Simulation summary

At the r2SCAN+rVV10 level, Im-3m W(110) on F-43m BAs(111)B, fit 2 (remark: this method failed a lab check: work of separation) shows a W_sep of 3.27 J/m². According to r2SCAN+rVV10, orthorhombic As2O5(100) with a tetragonal BiOCl(001) overlayer has a W_sep of 0.218 J/m², a shortest interfacial contact distance of 1.66 Å and a dipole potential step across the interface of -1.23 eV. According to r2SCAN+rVV10, Fm-3m Al(110) on Pmmn RuB2(100), fit 3 has a W_sep of 2.60 J/m², a shortest interfacial contact distance of 2.20 Å and a work function difference (Al minus RuB2) of -0.950 eV. According to r2SCAN+rVV10, monoclinic Zn3Mo2O9(10-2) with an orthorhombic CaSO4(010) overlayer has a W_sep of 0.470 J/m², a shortest interfacial contact distance of 1.96 Å and a dipole potential step across the interface of 0.00959 eV. At the r2SCAN+rVV10 level, orthorhombic Sb2Se3(100) with a cubic RbF(100) overlayer shows a W_sep of 0.164 J/m², a shortest interfacial contact distance of 3.29 Å and a dipole potential step across the interface of -0.599 eV. According to r2SCAN+rVV10, cubic BeS(110) with a tetragonal Sn(101) overlayer (remark: this method failed a lab check: work of separation) has a W_sep of 0.365 J/m². According to r2SCAN+rVV10, monoclinic BiO2(111) with a trigonal ZrSe2(0001) overlayer has a W_sep of 0.755 J/m², a shortest interfacial contact distance of 1.77 Å and a dipole potential step across the interface of -0.766 eV. At the r2SCAN+rVV10 level, Pm-3m FeNi3(100) on Fm-3m Th(100) shows a W_sep of 4.01 J/m², a shortest interfacial contact distance of 2.76 Å and a work function difference (FeNi3 minus Th) of 1.22 eV. At the r2SCAN+rVV10 level, Pnma LaInO3(001) on Pna21 BiInO3(010) shows a W_sep of 2.62 J/m², a shortest interfacial contact distance of 2.13 Å and a dipole potential step across the interface of -0.731 eV. At the r2SCAN+rVV10 level, B2 PrHg(111) with a face-centered cubic Rh(111) overlayer shows a W_sep of 3.36 J/m², a shortest interfacial contact distance of 2.71 Å and a work function difference (Rh minus PrHg) of 2.56 eV. According to r2SCAN+rVV10, hexagonal Sm(0001) with a rhombohedral PdCoO2(01-12) overlayer has a W_sep of 4.35 J/m², a shortest interfacial contact distance of 2.16 Å and a work function difference (PdCoO2 minus Sm) of 1.63 eV. According to r2SCAN+rVV10, hexagonal CdSe(10-10) with a cubic NaBr(100) overlayer has a W_sep of 0.253 J/m², a shortest interfacial contact distance of 2.80 Å and a dipole potential step across the interface of -0.785 eV. At the r2SCAN+rVV10 level, cubic SrO(100) with a face-centered cubic Th(100) overlayer, fit 2 (remark: this method failed a lab check: work of separation) shows a W_sep of 0.674 J/m². At the r2SCAN+rVV10 level, monoclinic As2Se3(010) with an orthorhombic Zn2SnO4(100) [spinel (110)] overlayer, fit 2 shows a W_sep of 0.650 J/m², a shortest interfacial contact distance of 1.91 Å and a dipole potential step across the interface of -0.126 eV. According to r2SCAN+rVV10, tetragonal SnO(001) with a cubic YN(100) overlayer has a W_sep of 0.411 J/m², a shortest interfacial contact distance of 3.56 Å and a dipole potential step across the interface of -0.522 eV. At the r2SCAN+rVV10 level, rosiaite-type PbSb2O6(11-20) with a cubic SrF2(111) overlayer shows a W_sep of 0.942 J/m², a shortest interfacial contact distance of 2.01 Å and a dipole potential step across the interface of -1.16 eV. According to r2SCAN+rVV10, cubic Si(110) with a cubic BP(110) overlayer, fit 2 has a W_sep of 2.38 J/m², a shortest interfacial contact distance of 2.03 Å and a dipole potential step across the interface of 0.320 eV. At the r2SCAN+rVV10 level, cubic RbF(100) with a face-centered cubic Au(100) overlayer (remark: this method failed a lab check: work of separation) shows a W_sep of 0.355 J/m². According to r2SCAN+rVV10, Pm-3m PrCd(110) on F-43m BAs(110) (remark: this method failed a lab check: work of separation) has a W_sep of 2.01 J/m². According to r2SCAN+rVV10, cubic HfO2(111) with a hexagonal GaS(0001) overlayer has a W_sep of 0.468 J/m², a shortest interfacial contact distance of 3.19 Å and a dipole potential step across the interface of -0.601 eV. According to r2SCAN+rVV10, Fm-3m LiF(100) on P63/mmc MoS2(0001), fit 2 has a W_sep of 0.306 J/m², a shortest interfacial contact distance of 2.95 Å and a dipole potential step across the interface of -0.202 eV. At the r2SCAN+rVV10 level, orthorhombic ZnAs(100) with a t-ZrO2(001) overlayer shows a W_sep of 0.758 J/m², a shortest interfacial contact distance of 2.06 Å and a dipole potential step across the interface of -0.484 eV. At the r2SCAN+rVV10 level, P2/c ZnWO4(110) on P21/c La2SiO5(10-1) shows a W_sep of 1.05 J/m², a shortest interfacial contact distance of 1.87 Å and a dipole potential step across the interface of 1.71 eV. According to r2SCAN+rVV10, cubic CdSe(100) with a B1 MgO(100) overlayer, fit 3 has a W_sep of 0.626 J/m², a shortest interfacial contact distance of 2.31 Å and a dipole potential step across the interface of -1.04 eV.